Computed values

HISS gives a (100) film of TiPt5 (about 10 Å thick) a work function of 5.13 eV.